{"compound": "(001) Cs1 K1 Li4 S1 Se2 surface", "space_group": "P4/nmm", "method": "DD-RSH-CAM, as a correction to r2SCAN", "electron affinity (EA) from the DD-RSH-CAM hybrid functional [eV]": -1.07, "E_vac − E_VBM (DD-RSH-CAM, lowest-energy surface) [eV]": 2.65}
{"compound": "Zn2GaPN4", "space_group": "I-4", "system": "(102) surface", "method": "DD-RSH-CAM, as a correction to r2SCAN+rVV10", "electron affinity (EA) from the DD-RSH-CAM hybrid functional [eV]": 2.65, "E_vac − E_VBM (DD-RSH-CAM, lowest-energy surface) [eV]": 7.17}
{"compound": "(100) Cs2 F4 Sn1 surface", "space_group": "Fmm2", "method": "DD-RSH-CAM, as a correction to r2SCAN", "remark": "the crystal distorts in a learned potential", "electron affinity (EA) from the DD-RSH-CAM hybrid functional [eV]": 0.19, "E_vac − E_VBM (DD-RSH-CAM, lowest-energy surface) [eV]": 6.70}